{"compound": "W(110), with half a layer of O in threefold hollows (2×1)", "system": "full inhibitor layer of butanethiol (bound by BuSH → C4H9S* + ½ H2), 1.70 nm² cell, 5.3 molecules per nm²", "method": "r²SCAN+rVV10", "average sulfur–tungsten distance for the bonds that attach the adsorbate to the surface [Å]": 2.54, "average Bader partial charge of the largest surface-bound fragment of a molecule [e]": -0.40, "Δμ_z of the cell relative to the uninhibited surface, with z along the outward normal and positive meaning positive end outward [e Å]": 1.71}